DFT results

Within HSE06 + SOC, holes in the valence band of orthorhombic NbSbO4 (space group Pna21) is found to have a Seebeck coefficient at 300 K (doping 1e+18 per cm³) of 671 μV/K, a Seebeck coefficient at 300 K (doping 1e+19 per cm³) of 473 μV/K, a Seebeck coefficient at 300 K (doping 1e+20 per cm³) of 275 μV/K and a Seebeck coefficient at 300 K (doping 1e+21 per cm³) of 86 μV/K. Within r²SCAN + SOC, conduction electrons in rhombohedral lanthanum magnesium antimonide LaMg3Sb3 (space group R-3) (remark: The undoped crystal's own electrons and holes change the coefficient by 10 μV/K or more up to 10¹⁸ per cm³ at 900 K, and the second set's often at heavier doping and lower temperature too. Those values hang on the gap, and on giving electrons and holes the same relaxation time. r2SCAN usually makes a gap too narrow. HSE06 gives these bands a gap of 0.97 eV) is found to have a Seebeck coefficient at 300 K (doping 1e+18 per cm³) of -619 μV/K, a Seebeck coefficient at 300 K (doping 1e+19 per cm³) of -421 μV/K, a Seebeck coefficient at 300 K (doping 1e+20 per cm³) of -227 μV/K and a Seebeck coefficient at 300 K (doping 1e+21 per cm³) of -54 μV/K. Within r²SCAN + SOC, holes in BaMg2O3 (space group Immm) is found to have a Seebeck coefficient at 300 K (doping 1e+18 per cm³) of 524 μV/K, a Seebeck coefficient at 300 K (doping 1e+19 per cm³) of 328 μV/K, a Seebeck coefficient at 300 K (doping 1e+20 per cm³) of 153 μV/K and a Seebeck coefficient at 300 K (doping 1e+21 per cm³) of 96 μV/K. Within r²SCAN + SOC, holes in the valence band of orthorhombic Cu2HgSiSe4 (space group Pmn21) (remark: The undoped crystal's own electrons and holes change the coefficient by 10 μV/K or more up to 10¹⁹ per cm³ at 600 K and up to 10²⁰ at 900 K, and the second set's often at heavier doping and lower temperature too. Those values, of which some even have their sign reversed, hang on the gap, and on giving electrons and holes the same relaxation time. r2SCAN usually makes a gap too narrow. HSE06 gives these bands a gap of 1.01 eV) is found to have a Seebeck coefficient at 300 K (doping 1e+18 per cm³) of 488 μV/K, a Seebeck coefficient at 300 K (doping 1e+19 per cm³) of 301 μV/K, a Seebeck coefficient at 300 K (doping 1e+20 per cm³) of 156 μV/K and a Seebeck coefficient at 300 K (doping 1e+21 per cm³) of 65 μV/K. Within HSE06 + SOC, holes in the valence band of monoclinic Ag4CdGe2S7 (space group Cc) is found to have a Seebeck coefficient at 300 K (doping 1e+18 per cm³) of 598 μV/K, a Seebeck coefficient at 300 K (doping 1e+19 per cm³) of 400 μV/K, a Seebeck coefficient at 300 K (doping 1e+20 per cm³) of 209 μV/K and a Seebeck coefficient at 300 K (doping 1e+21 per cm³) of 59 μV/K. Within HSE06 + SOC, holes in the valence band of orthorhombic Mg2(BO3)F (space group Pnma) (remark: The holes are so heavy that they may hop rather than move in bands, which the calculation assumes) is found to have a Seebeck coefficient at 300 K (doping 1e+18 per cm³) of 824 μV/K, a Seebeck coefficient at 300 K (doping 1e+19 per cm³) of 626 μV/K, a Seebeck coefficient at 300 K (doping 1e+20 per cm³) of 427 μV/K and a Seebeck coefficient at 300 K (doping 1e+21 per cm³) of 227 μV/K. Holes in the valence band of monoclinic tantalum oxide Ta2O5 (space group C2/m) was studied in HSE06 + SOC, where its Seebeck coefficient at 300 K (doping 1e+18 per cm³) equals 662 μV/K, its Seebeck coefficient at 300 K (doping 1e+19 per cm³) equals 463 μV/K, its Seebeck coefficient at 300 K (doping 1e+20 per cm³) equals 266 μV/K and its Seebeck coefficient at 300 K (doping 1e+21 per cm³) equals 96 μV/K. Holes in Mg3CdTe4 (space group P-4m2) was studied in HSE06 + SOC, where its Seebeck coefficient at 300 K (doping 1e+18 per cm³) equals 519 μV/K, its Seebeck coefficient at 300 K (doping 1e+19 per cm³) equals 324 μV/K, its Seebeck coefficient at 300 K (doping 1e+20 per cm³) equals 146 μV/K and its Seebeck coefficient at 300 K (doping 1e+21 per cm³) equals 40 μV/K.